Formula	System	Functional	Remark	Result
nonpolar orthorhombic HfO₂ (space group Pbcn) with Sr substituting 3.12% of the cations, 1.56% of the O sites vacant for charge compensation and a further 3.12% of the O sites vacant without compensation	fully relaxed Hf₃₁SrO₆₁ supercell, one special quasi-random structure	HSE06 on r²SCAN+rVV10 geometries	not checked against measurements; an electronic state is unsure	theoretical band gap (counting any defect levels) 1.59 eV
a (111) superlattice of perovskite CaTiO3 and CaHfO3	3 and 1 cation planes in turn, stress-free, space group P21/c	DD-PBE0 on r²SCAN+rVV10 geometries	not checked against measurements	theoretical band gap 4.27 eV
Hf₀.₅Zr₀.₅O₂ (polar orthorhombic, No. 29) doped with Sc on 3.12% of cation sites and H on 1.56% of anion sites	fully relaxed, one Zr₁₆Hf₁₅ScO₆₃H SQS, lowest unconstrained polarization switching pathway found for 32 f.u.	HSE06 on r²SCAN+rVV10 geometries	-	theoretical band gap (at the transition state) 5.63 eV
(Sc, Mo)-codoped t-ZrO₂ (P42/nmc) with dopants on 12.5% and 6.25% of cation sites, respectively	fully relaxed Zr₂₆Sc₄Mo₂O₆₄ supercell, one special quasi-random structure	HSE06 on r²SCAN+rVV10 geometries	not checked against measurements	theoretical band gap (counting any defect levels) 3.63 eV
HfO₂:(Ca,Mo) in the polar Pca2₁ phase, on 3.12% and 3.12% of cation sites respectively	all stresses relaxed to zero, one SQS model Hf₃₀CaMoO₆₄, homogeneous (not domain-wall) switching with polar and spacer layers swapped	HSE06 on r²SCAN+rVV10 geometries	another path to the same state is lower	theoretical band gap (at the transition state) 3.56 eV
h-BN-like ZnO with 8.33% Cd substitution on the cation sublattice, layers constrained to be planar	on a wurtzite-phase (0001) template at +1% epitaxial strain, single quasirandom Zn₄₄Cd₄O₄₈ supercell	HSE06 on r²SCAN+rVV10 geometries	this method missed its lab check	theoretical band gap (counting any defect levels) 2.62 eV
monoclinic (P21/c) HfO2 with La on 3.12% of the cation sites and V on 3.12% of the cation sites	stress-free, one quasi-random Hf30LaVO64 cell	HSE06 on r²SCAN+rVV10 geometries	not checked against measurements	theoretical band gap (counting any defect levels) 2.89 eV
Ruddlesden-Popper Sr₅Ti₄O₁₃ supercell (2 f.u.) in which Sn replaces 1 of the Ti atoms	sp. gr. C2, zero external stress	DD-PBE0 on r²SCAN+rVV10 geometries	not checked against measurements	theoretical band gap 3.49 eV
a bilayer of HfSSe (Se-Hf-S from the bottom) on HfSe2 in AbC BaC stacking	sites lettered from the bottom, anions in capitals, strained to a common lattice	HSE06 on r²SCAN+rVV10 geometries	not checked against measurements	theoretical band gap 1.15 eV
ZrO₂ (polar orthorhombic, No. 29) doped with Al on 3.12% of cation sites and Cl on 1.56% of anion sites	fully relaxed Zr₃₁AlO₆₃Cl supercell, one special quasi-random structure	HSE	not checked against measurements	theoretical band gap (counting any defect levels) 5.51 eV
antipolar orthorhombic (Pbca) HfO₂ co-doped with 3.12 cat.% Mg and 6.25 cat.% Nb	fully relaxed Hf₂₉Nb₂MgO₆₄ supercell, one special quasi-random structure	HSE06 on r²SCAN+rVV10 geometries	not checked against measurements	theoretical band gap (counting any defect levels) 4.65 eV
α-In₂Se₃-type monolayer GaInS₃ (S-Ga-S-In-S, bottom to top)	polarization-flipped form with the fourfold metal on top, at the lattice of the polar form with the fourfold metal at the bottom	HSE06 on r²SCAN+rVV10 geometries	not checked against measurements	theoretical band gap 2.52 eV